First-principles data

| crystal | space group | case | method | remark | result |
|---|---|---|---|---|---|
| monoclinic HfO2 | P2_1/c, No. 14 | W–Si complex (W_Hf–Si_Hf), total magnetic moment 1 μB for q = -1 and 2 μB for q = -2, metastable configuration at q = -1 | r²SCAN | may be a broken-symmetry spin state; this method missed its lab check | E(-/2-) - E_VBM 4.11 eV; E_CBM - E(-/2-) 0.48 eV |
| rock-salt PbSe | Fm-3m, No. 225 | Ta interstitial defect | DD-RSH-CAM | a lower state may be missing; spin-orbit coupling matters here, and is left out; a less sure level; may be too deep; less sure for a partly filled d or f shell; an unsure finite-size correction; this method missed its lab check | E(5+/4+) - E_VBM 0.50 eV; E_CBM - E(5+/4+) 0.03 eV |
| α-quartz SiO2 | - | C–As complex (C_O–As_Si), spin magnetic moments of 1 and 0 μB in charge states 0 and -1, respectively | DD-r2SCAN | it has rearranged away from the named sites | E(0/-) - E_VBM 7.12 eV; E_CBM - E(0/-) 3.46 eV |
| monoclinic ZrO2 | P21/c | Gd on Zr's site | r2SCAN with HSE06 band edges | the host's gap may be too narrow; the carriers probably lie mostly on the host's atoms; this method missed its lab check; 4f levels left out | E(+/-) - E_VBM 0.79 eV; E_CBM - E(+/-) 4.42 eV |
| cubic CaF2 | - | Y replacing Ca, total magnetic moment 1 μB for q = 0 and 0 μB for q = -1, metastable configuration at q = 0 | HISS | one charge is never the lowest (negative U); this method missed its lab check | E(0/-) - E_VBM 9.42 eV; E_CBM - E(0/-) 1.18 eV |
| stibnite Sb2S3 | - | P replacing Sb, 4c site, 6-fold coordinated by sulfur, average site–S distance 2.84 Å | HSE06 | a lower state may be missing | E(2+/0) - E_VBM 0.50 eV; E_CBM - E(2+/0) 1.33 eV |
| Hf on Mo's site beside O on S's site in free-standing monolayer 2H-MoS2 | - | - | HSE06 | such values missed their lab check | E(-/2-) - E_VBM 1.94 eV; E_CBM - E(-/2-) 0.28 eV; (-1/-2) charge transition level relative to the vacuum level -4.43 eV |
| Pt_Se defect in a free-standing InSe monolayer | - | - | HSE06 | such values missed their lab check | E(0/-) - E_VBM 2.56 eV; E_CBM - E(0/-) -0.29 eV; (0/-1) charge transition level relative to the vacuum level -3.87 eV |